binary-encounter-Bethe (BEB) theory on G0W0 levels//ωB97X-D3(BJ) predicts that gaseous SiEt (name: ethylsilicon) (remark: not checked against measurements) has a total electron-impact ionization cross section at 50 eV of 10.3 Å², a total electron-impact ionization cross section at 70 eV of 10.4 Å², a total electron-impact ionization cross section at 100 eV of 9.66 Å², a total electron-impact ionization cross section at 200 eV of 7.23 Å², a total electron-impact ionization cross section at 500 eV of 4.06 Å² and a total electron-impact ionization cross section at 1000 eV of 2.42 Å².
binary-encounter-Bethe (BEB) theory on G0W0 levels//ωB97X-D3(BJ) predicts that gaseous Al(MeCp)Me (name: methyl(methylcyclopentadienyl)aluminium) (remark: not checked against measurements) has a total electron-impact ionization cross section at 50 eV of 21.4 Å², a total electron-impact ionization cross section at 70 eV of 22.0 Å², a total electron-impact ionization cross section at 100 eV of 21.0 Å², a total electron-impact ionization cross section at 200 eV of 16.1 Å², a total electron-impact ionization cross section at 500 eV of 9.22 Å² and a total electron-impact ionization cross section at 1000 eV of 5.53 Å².
binary-encounter-Bethe (BEB) theory on G0W0 levels//ωB97X-D3(BJ) predicts that gaseous Ca(OH) (name: hydroxocalcium) (remark: not checked against measurements) has a total electron-impact ionization cross section at 50 eV of 6.95 Å², a total electron-impact ionization cross section at 70 eV of 6.68 Å², a total electron-impact ionization cross section at 100 eV of 6.08 Å², a total electron-impact ionization cross section at 200 eV of 4.51 Å², a total electron-impact ionization cross section at 500 eV of 2.55 Å² and a total electron-impact ionization cross section at 1000 eV of 1.52 Å².
binary-encounter-Bethe (BEB) theory on G0W0 levels//ωB97X-D3(BJ) gives gaseous CoMe (name: methylcobalt) (remark: not checked against measurements) a total electron-impact ionization cross section at 50 eV of 7.48 Å², a total electron-impact ionization cross section at 70 eV of 7.99 Å², a total electron-impact ionization cross section at 100 eV of 8.03 Å², a total electron-impact ionization cross section at 200 eV of 6.94 Å², a total electron-impact ionization cross section at 500 eV of 4.51 Å² and a total electron-impact ionization cross section at 1000 eV of 2.87 Å².
binary-encounter-Bethe (BEB) theory on G0W0 levels//ωB97X-D3(BJ) predicts that gaseous TaFCl3 (name: trichlorofluorotantalum) (remark: not checked against measurements) has a total electron-impact ionization cross section at 50 eV of 14.6 Å², a total electron-impact ionization cross section at 70 eV of 15.4 Å², a total electron-impact ionization cross section at 100 eV of 15.0 Å², a total electron-impact ionization cross section at 200 eV of 12.0 Å², a total electron-impact ionization cross section at 500 eV of 7.04 Å² and a total electron-impact ionization cross section at 1000 eV of 4.27 Å².
binary-encounter-Bethe (BEB) theory on G0W0 levels//ωB97X-D3(BJ) predicts that gaseous Mo(C2H4)(CO) (name: carbonyl(ethylene)molybdenum) (remark: not checked against measurements; a ground state's spin is unsure) has a total electron-impact ionization cross section at 50 eV of 16.1 Å², a total electron-impact ionization cross section at 70 eV of 16.6 Å², a total electron-impact ionization cross section at 100 eV of 15.9 Å², a total electron-impact ionization cross section at 200 eV of 12.5 Å², a total electron-impact ionization cross section at 500 eV of 7.34 Å² and a total electron-impact ionization cross section at 1000 eV of 4.44 Å².
binary-encounter-Bethe (BEB) theory on G0W0 levels//ωB97X-D3(BJ) predicts that gaseous Ir(NH2)2 (name: diamidoiridium) (remark: not checked against measurements) has a total electron-impact ionization cross section at 50 eV of 13.1 Å², a total electron-impact ionization cross section at 70 eV of 13.6 Å², a total electron-impact ionization cross section at 100 eV of 13.2 Å², a total electron-impact ionization cross section at 200 eV of 10.5 Å², a total electron-impact ionization cross section at 500 eV of 6.18 Å² and a total electron-impact ionization cross section at 1000 eV of 3.75 Å².
binary-encounter-Bethe (BEB) theory on Hartree-Fock orbitals with an ωB97M-V threshold predicts that gaseous RhCp(vtms)(CO) (name: carbonyl(cyclopentadienyl)(vinyltrimethylsilane)rhodium) (remark: not checked against measurements) has a total electron-impact ionization cross section at 50 eV of 32.2 Å², a total electron-impact ionization cross section at 70 eV of 34.4 Å², a total electron-impact ionization cross section at 100 eV of 33.8 Å², a total electron-impact ionization cross section at 200 eV of 27.1 Å², a total electron-impact ionization cross section at 500 eV of 16.1 Å² and a total electron-impact ionization cross section at 1000 eV of 9.78 Å².
binary-encounter-Bethe (BEB) theory on G0W0 levels//ωB97X-D3(BJ) predicts that gaseous TiHF (name: fluorohydridotitanium) (remark: not checked against measurements) has a total electron-impact ionization cross section at 50 eV of 5.52 Å², a total electron-impact ionization cross section at 70 eV of 5.91 Å², a total electron-impact ionization cross section at 100 eV of 5.91 Å², a total electron-impact ionization cross section at 200 eV of 4.98 Å², a total electron-impact ionization cross section at 500 eV of 3.11 Å² and a total electron-impact ionization cross section at 1000 eV of 1.94 Å².
binary-encounter-Bethe (BEB) theory on G0W0 levels//ωB97X-D3(BJ) gives gaseous Cr(CO)4(NH3) (name: amminetetracarbonylchromium) (remark: not checked against measurements) a total electron-impact ionization cross section at 50 eV of 18.4 Å², a total electron-impact ionization cross section at 70 eV of 20.3 Å², a total electron-impact ionization cross section at 100 eV of 20.6 Å², a total electron-impact ionization cross section at 200 eV of 17.6 Å², a total electron-impact ionization cross section at 500 eV of 10.9 Å² and a total electron-impact ionization cross section at 1000 eV of 6.81 Å².
binary-encounter-Bethe (BEB) theory on G0W0 levels//ωB97X-D3(BJ) gives gaseous TaO(OMe) (name: methoxooxotantalum) (remark: not checked against measurements; spin-contaminated) a total electron-impact ionization cross section at 50 eV of 11.2 Å², a total electron-impact ionization cross section at 70 eV of 11.7 Å², a total electron-impact ionization cross section at 100 eV of 11.5 Å², a total electron-impact ionization cross section at 200 eV of 9.28 Å², a total electron-impact ionization cross section at 500 eV of 5.56 Å² and a total electron-impact ionization cross section at 1000 eV of 3.40 Å².
binary-encounter-Bethe (BEB) theory on G0W0 levels//ωB97X-D3(BJ) gives gaseous TaBr (name: tantalum monobromide) (remark: not checked against measurements; a ground state's spin is unsure) a total electron-impact ionization cross section at 50 eV of 11.5 Å², a total electron-impact ionization cross section at 70 eV of 11.2 Å², a total electron-impact ionization cross section at 100 eV of 10.3 Å², a total electron-impact ionization cross section at 200 eV of 7.56 Å², a total electron-impact ionization cross section at 500 eV of 4.21 Å² and a total electron-impact ionization cross section at 1000 eV of 2.50 Å².
binary-encounter-Bethe (BEB) theory on G0W0 levels//ωB97X-D3(BJ) predicts that gaseous Ni(NH2) (name: amidonickel) (remark: not checked against measurements) has a total electron-impact ionization cross section at 50 eV of 7.16 Å², a total electron-impact ionization cross section at 70 eV of 7.74 Å², a total electron-impact ionization cross section at 100 eV of 7.90 Å², a total electron-impact ionization cross section at 200 eV of 7.05 Å², a total electron-impact ionization cross section at 500 eV of 4.74 Å² and a total electron-impact ionization cross section at 1000 eV of 3.07 Å².
binary-encounter-Bethe (BEB) theory on G0W0 levels//ωB97X-D3(BJ) gives gaseous Ir(iPr-amd)(CO) (name: carbonyl(N,N'-diisopropylacetamidinato)iridium) (remark: not checked against measurements) a total electron-impact ionization cross section at 50 eV of 37.0 Å², a total electron-impact ionization cross section at 70 eV of 38.9 Å², a total electron-impact ionization cross section at 100 eV of 37.8 Å², a total electron-impact ionization cross section at 200 eV of 30.1 Å², a total electron-impact ionization cross section at 500 eV of 17.7 Å² and a total electron-impact ionization cross section at 1000 eV of 10.7 Å².
binary-encounter-Bethe (BEB) theory on G0W0 levels//ωB97X-D3(BJ) gives gaseous AlMePh (name: methyl(phenyl)aluminium) (remark: not checked against measurements) a total electron-impact ionization cross section at 50 eV of 20.7 Å², a total electron-impact ionization cross section at 70 eV of 21.2 Å², a total electron-impact ionization cross section at 100 eV of 20.2 Å², a total electron-impact ionization cross section at 200 eV of 15.5 Å², a total electron-impact ionization cross section at 500 eV of 8.89 Å² and a total electron-impact ionization cross section at 1000 eV of 5.34 Å².
binary-encounter-Bethe (BEB) theory on G0W0 levels//ωB97X-D3(BJ) gives gaseous HfS (name: hafnium monosulfide) (remark: not checked against measurements) a total electron-impact ionization cross section at 50 eV of 10.8 Å², a total electron-impact ionization cross section at 70 eV of 10.4 Å², a total electron-impact ionization cross section at 100 eV of 9.46 Å², a total electron-impact ionization cross section at 200 eV of 6.88 Å², a total electron-impact ionization cross section at 500 eV of 3.80 Å² and a total electron-impact ionization cross section at 1000 eV of 2.25 Å².
binary-encounter-Bethe (BEB) theory on G0W0 levels//ωB97X-D3(BJ) predicts that gaseous In(PH3) (name: (phosphine)indium) (remark: not checked against measurements) has a total electron-impact ionization cross section at 50 eV of 11.1 Å², a total electron-impact ionization cross section at 70 eV of 10.9 Å², a total electron-impact ionization cross section at 100 eV of 10.1 Å², a total electron-impact ionization cross section at 200 eV of 7.62 Å², a total electron-impact ionization cross section at 500 eV of 4.43 Å² and a total electron-impact ionization cross section at 1000 eV of 2.69 Å².
binary-encounter-Bethe (BEB) theory on G0W0 levels//ωB97X-D3(BJ) gives gaseous Ta(NtBu)H (name: (tert-butylimido)hydridotantalum) (remark: not checked against measurements; a ground state's spin is unsure; spin-contaminated; lacks the spin-orbit correction) a total electron-impact ionization cross section at 50 eV of 20.5 Å², a total electron-impact ionization cross section at 70 eV of 21.0 Å², a total electron-impact ionization cross section at 100 eV of 20.1 Å², a total electron-impact ionization cross section at 200 eV of 15.5 Å², a total electron-impact ionization cross section at 500 eV of 8.97 Å² and a total electron-impact ionization cross section at 1000 eV of 5.40 Å².
binary-encounter-Bethe (BEB) theory on Hartree-Fock orbitals with an ωB97M-V threshold predicts that gaseous MnCp(CO)2(NCMe) (name: (acetonitrile)dicarbonyl(cyclopentadienyl)manganese) (remark: not checked against measurements) has a total electron-impact ionization cross section at 50 eV of 23.3 Å², a total electron-impact ionization cross section at 70 eV of 25.5 Å², a total electron-impact ionization cross section at 100 eV of 25.6 Å², a total electron-impact ionization cross section at 200 eV of 21.5 Å², a total electron-impact ionization cross section at 500 eV of 13.2 Å² and a total electron-impact ionization cross section at 1000 eV of 8.14 Å².
binary-encounter-Bethe (BEB) theory on G0W0 levels//ωB97X-D3(BJ) gives gaseous Ta(OEt) (name: ethoxotantalum) (remark: not checked against measurements) a total electron-impact ionization cross section at 50 eV of 14.8 Å², a total electron-impact ionization cross section at 70 eV of 15.0 Å², a total electron-impact ionization cross section at 100 eV of 14.1 Å², a total electron-impact ionization cross section at 200 eV of 10.9 Å², a total electron-impact ionization cross section at 500 eV of 6.31 Å² and a total electron-impact ionization cross section at 1000 eV of 3.81 Å².
binary-encounter-Bethe (BEB) theory on G0W0 levels//ωB97X-D3(BJ) gives gaseous Rh(acac)(C2H4) (name: (acetylacetonato)(ethylene)rhodium) (remark: not checked against measurements) a total electron-impact ionization cross section at 50 eV of 28.4 Å², a total electron-impact ionization cross section at 70 eV of 30.0 Å², a total electron-impact ionization cross section at 100 eV of 29.4 Å², a total electron-impact ionization cross section at 200 eV of 23.7 Å², a total electron-impact ionization cross section at 500 eV of 14.1 Å² and a total electron-impact ionization cross section at 1000 eV of 8.60 Å².
binary-encounter-Bethe (BEB) theory on G0W0 levels//ωB97X-D3(BJ) predicts that gaseous InH2 (name: indium dihydride) (remark: not checked against measurements) has a total electron-impact ionization cross section at 50 eV of 5.61 Å², a total electron-impact ionization cross section at 70 eV of 5.71 Å², a total electron-impact ionization cross section at 100 eV of 5.45 Å², a total electron-impact ionization cross section at 200 eV of 4.37 Å², a total electron-impact ionization cross section at 500 eV of 2.67 Å² and a total electron-impact ionization cross section at 1000 eV of 1.66 Å².
binary-encounter-Bethe (BEB) theory on G0W0 levels//ωB97X-D3(BJ) predicts that gaseous TaMeCl2 (name: dichloro(methyl)tantalum) (remark: not checked against measurements; a ground state's spin is unsure) has a total electron-impact ionization cross section at 50 eV of 15.3 Å², a total electron-impact ionization cross section at 70 eV of 15.7 Å², a total electron-impact ionization cross section at 100 eV of 14.9 Å², a total electron-impact ionization cross section at 200 eV of 11.5 Å², a total electron-impact ionization cross section at 500 eV of 6.58 Å² and a total electron-impact ionization cross section at 1000 eV of 3.95 Å².
binary-encounter-Bethe (BEB) theory on G0W0 levels//ωB97X-D3(BJ) gives gaseous FeCp(NH2) (name: amido(cyclopentadienyl)iron) (remark: not checked against measurements) a total electron-impact ionization cross section at 50 eV of 17.5 Å², a total electron-impact ionization cross section at 70 eV of 18.7 Å², a total electron-impact ionization cross section at 100 eV of 18.4 Å², a total electron-impact ionization cross section at 200 eV of 15.2 Å², a total electron-impact ionization cross section at 500 eV of 9.24 Å² and a total electron-impact ionization cross section at 1000 eV of 5.71 Å².